Computed values

crystal, space group, system, method, remark, result
Sc2In3Ga3N8, "Cm, no. 8", "neutral vacant Ga site (site 1 of 3), 32-atom host supercell, chemical potentials taken from the elemental phases", r2SCAN+rVV10, doubtful: it includes the strain energy of another functional's geometry, energy of formation 6.86 eV
LaUW2B8, Amm2, -, r²SCAN, doubtful, alloy formation enthalpy from the Cmmm parent compounds UWB4 and LaWB4 22.76 meV atom⁻¹
InSb2Se3, "P-3m1, no. 164", "As replacing Sb (3-fold site), 1 of 12 replaced", PET-OMat-S+D3(BJ) (machine-learned potential), -, energy of substitution -0.11 eV
In3Ga2As4Sb, Cm, "(010) surface, 4.2 Å film", LDA, -, EA 3.72 eV
CaPtZnAl2, "I4mm, no. 107", "neutral vacant Pt site, 25-atom host supercell, chemical potentials taken from the elemental phases", HSE06, doubtful: it includes the strain energy of another functional's geometry, energy of formation 2.94 eV
YRuIrB2, "I-4m2, no. 119", "Pt replacing Ru, 1 of 5 replaced", LDA, -, mean density of states in a window of roughly ±0.4 eV centred on EF 0.302 states/eV per atom
Ba2CaPbSe4, "P2/m, no. 10", -, r²SCAN, -, isotropic shear modulus μ (Hill approximation) 25.39 GPa; aggregate Young's modulus Y (VRH) 64.00 GPa; VRH Poisson's ratio 0.260; longitudinal sound velocity vl (polycrystalline) 3.805 km s⁻¹; transverse acoustic velocity vT in polycrystalline form 2.166 km s⁻¹; Debye characteristic temperature from elastic data 225.5 K
(0001)-oriented IrZnIn2 surface, "P6_3/mmc, no. 194", 8.6-Å-thick slab, BEEF-vdW, -, WF 4.00 eV